DFT results

We ran PBEsol on Ge<sub>2</sub>MgRh<sub>2</sub>Y (P-3m1, #164) and found that its incompressibility is 117 GPa.